Formula, Case, Method, Remark, Isotropic HFCC for lanthanum-139 [MHz], Anisotropic ¹³⁹La hyperfine coupling constant b (A∥ = a + 2b) [MHz]
A-type lanthanum(III) oxide, "germanium–yttrium defect pair (Ge_La–Y_La), charge 0, spin 1/2, about Cs symmetry, nucleus: La with 7 O at 2.37 to 2.83 Å, 3.87 Å from the atom with the most spin, mean of 2 alike", hybrid DFT (HSE06), this charge is never the stable one; the isotropic part lacks core polarization, 7.69, 1.14